Task: estimate the revTPSS result for the (100) surface of CsCNS [Pnma] (11.9 Å film).
Answer: electron affinity 1.1 eV

Task: estimate the DFT (PBE) result for a (110)-oriented rocksalt LuSe surface [Fm-3m] (4.0 Å film).
Answer: work function 3.2 eV

Task: estimate the TPSS result for Sn$_{3}$TiS$_{4}$Se$_{4}$ [C2/m] (remark: doubtful: it includes the strain energy of another functional's geometry).
Answer: energy of formation -0.6 eV per atom

Q: What does DFT (LDA) give for a (100)-oriented Al$_{2}$Ni surface [C2/m] (12.6 Å film)?
A: The calculated band gap is 0.0 eV.

Task: estimate the DFT (PBE) result for a substitutional N impurity at the C site (NC) (next to 4 Si) in HfSiC$_{2}$ [P3m1] (6.25% N) (remark: doubtful).
Answer: net spin moment of the cell 1 μB and largest spin moment on one atom 0.205 μB

Q: What does RPBE give for a (110)-oriented CuPtHf$_{2}$ surface [P4/mmm] (7.0 Å film) (remark: doubtful: it includes the strain energy of another functional's geometry)?
A: The surface energy is 1.5 J/m².

Q: What does DFT (PBE) give for a slab cut parallel to the (111) plane of Co (about 8 Å thick, with Pd for the outermost Co)?
A: The calculated band gap is 0.0 eV.

Task: estimate the DFT (PBE) result for a neutral Rh interstitial (Rh$_{\mathrm{i}}$) in RhAl$_{2}$ [P4/mmm] (24-atom cell).
Answer: density of states within about 0.4 eV of the Fermi level 0.353 states/eV per atom

Q: What does r²SCAN+D3(BJ) give for a substitutional Bi impurity at the Se site (BiSe) (next to 3 Nb) in WNbSe$_{4}$ [P-6m2] (6.25% Bi)?
A: The lattice constant a is 3.339 Å, the lattice constant c is 13.38 Å, the mean distance from the doped site to its 3 nearest neighbours is 3.010 Å and the change in volume per atom is 1.307 %.

Q: What does DFT (r2SCAN) give for a (001)-oriented rutile VO$_{2}$ surface [P4$_{2}$/mnm] (5.7 Å film) (remark: doubtful: it includes the strain energy of another functional's geometry)?
A: The surface energy is 1.2 J/m².

Q: What does DFT (PBE) give for a substitutional F impurity at the H site (FH) in MoH [P4$_{2}$/mmc] (25% F)?
A: The density of states within about 0.4 eV of the Fermi level is 0.511 states/eV per atom.

Q: What does DFT (PBE) give for Ge$_{4}$SnSiN$_{8}$ [I-4] (remark: doubtful)?
A: The hole mass (harmonic mean over directions) is 1.490 m_e.

Task: estimate the HSEsol result for a neutral Sn-on-Si antisite (site 6 of 9) in SnSi9 [Cm] (30-atom cell).
Answer: calculated widest gap near the Fermi level 0.431 eV and calculated gap between filled and empty levels 0.431 eV

Q: What does RPBE give for a neutral F vacancy in LiBaGaF6 [P312] (27-atom cell)?
A: The net spin moment of the cell is 1 μB and the largest spin moment on one atom is 0.535 μB.

Q: What does RPBE give for a substitutional O impurity at the N site (ON) (next to 4 Al) in Al$_{2}$InN$_{3}$ [Cmc2$_{1}$] (8.33% O)?
A: The calculated widest gap near the Fermi level is 1.327 eV and the calculated gap between filled and empty levels is 0.000 eV.

Q: What does PET-OMat-S (machine-learned potential) give for a (110)-oriented Pd$_{2}$CoMn surface [Pmmm] (8.9 Å film)?
A: The surface energy is 1.4 J/m².

Task: estimate the DFT (r2SCAN) result for a neutral Cd vacancy in CdHgSSe [P3m1] (36-atom cell).
Answer: mean outward shift of the defect site's first shell of neighbours -0.222 Å and largest shift of a host atom 0.227 Å

Q: What does hybrid DFT (HSE06) give for a freestanding sheet of rhombohedral BiI$_{3}$ (2 layers)?
A: The electron affinity is 3.8 eV.

Q: What does LDA (VWN) give for a slab cut parallel to the (001) plane of FeNi (about 9 Å thick ({10-10} on the underlying hexagonal axes))?
A: The net moment is 1.6 μB per atom.

Task: estimate the MACE-MPA-0 (machine-learned potential) result for a neutral vacancy on the Ce sublattice (VCe) in Al$_{2}$Ce [Fd-3m] (24-atom cell, Ce-rich).
Answer: defect formation energy 2.3 eV

Task: estimate the DFT (PBEsol) result for Mg2Hg2STe3 [Pmm2].
Answer: energy of formation -0.5 eV per atom

Q: What does MACE-MPA-0+D3(BJ) (machine-learned potential) give for Ga5AlSb2As4 [P1]?
A: The energy of formation is -0.2 eV per atom.

Q: What does DFT (r2SCAN) give for a substitutional Al impurity at the Zn site (AlZn) (site 1 of 4) in Zn$_{4}$MnSe$_{5}$ [Cm] (1 in 12)?
A: The lattice constant a is 6.950 Å, the lattice constant b is 4.012 Å, the lattice constant c is 16.71 Å, the mean distance from the doped site to its 4 nearest neighbours is 2.415 Å and the change in volume per atom is -0.971 %.

Task: estimate the vdW-DF-cx result for neutral H at an interstitial site (H$_{\mathrm{i}}$) in Ba$_{2}$SbVO$_{6}$ [P4/mmm] (30-atom cell).
Answer: density of states within about 0.4 eV of the Fermi level 0.242 states/eV per atom, spin polarisation near the Fermi level 78.56 %, net spin moment of the cell 4.442 μB and largest spin moment on one atom 1.613 μB